DFT results

* F6 Li3 W1 (Fm3̄m): PET-MAD-S 1.6 (machine-learned potential) enthalpy of formation -2.4 eV/atom
* Ca1 Hf1 O6 Sr1 Ti1 (F4̄3m): revTPSS (remark: doubtful: it includes the strain energy of another functional's geometry) enthalpy of formation -3.2 eV/atom
* Ge2 Ni3 Pt1 Si2 (Pm): PBE (remark: doubtful: it includes the strain energy of another functional's geometry) enthalpy of formation -0.4 eV/atom
* Cs1 F6 Mn1 Rb2 (P1̄): PBE+U enthalpy of formation -3.0 eV/atom
* Gd3Pt4Ge6 (P21/m): PBE+U enthalpy of formation -0.9 eV/atom
* HfV (P-6m2): PBEsol enthalpy of formation 0.4 eV/atom
* Pt2 Si3 (P6₃/mmc): PET-OMat-S (machine-learned potential) enthalpy of formation -0.5 eV/atom
* Al2 C1 O1 V4 (P3̄m1): PBEsol enthalpy of formation -0.8 eV/atom
* Cd5 Se4 Te1 (I4̄m2): PBEsol enthalpy of formation -0.5 eV/atom
* Cd3InAlO6 (R3m): SevenNet-0 (machine-learned potential) enthalpy of formation -1.4 eV/atom
* C6 Cr2 Hf1 Ta3 (C2), ferromagnetically ordered: r²SCAN (remark: doubtful: it includes the strain energy of another functional's geometry) enthalpy of formation -0.5 eV/atom
* Ta2TiMoS8 (Pmm2): PBE+D3(BJ) enthalpy of formation -1.1 eV/atom